Simulation summary

When gas-phase GeCl(NH<sub>2</sub>)<sub>3</sub> fragmentation yielding GeCl(NH<sub>2</sub>)<sub>2</sub> and NH<sub>2</sub> is calculated with r²SCAN-D4//ωB97X-D3(BJ) (remark: not checked against measurements), the 0 K bond dissociation energy is 3.41 eV.